Calculated properties

trigonal ordered W₀.₅Mo₀.₅S₀.₅Se₁.₅ (P3m1, trigonal) by DFT-HSE06 => calculated E_g (direct) 1.223 eV